Simulation summary

GaWTe3 (P3), (0001) surface; r2SCAN+D4; E$_{surf}$ 0.11 J/m^2
(001) KCu$_{4}$Se$_{3}$ surface (No. 123); r²SCAN; E$_{surf}$ 0.33 J/m^2
NiCu2Be3 (P-3m1), (10-13) surface, no spin; r²SCAN; E$_{surf}$ 2.20 J/m^2
(011) LuAgI$_{4}$ surface (No. 13); r²SCAN; E$_{surf}$ 0.08 J/m^2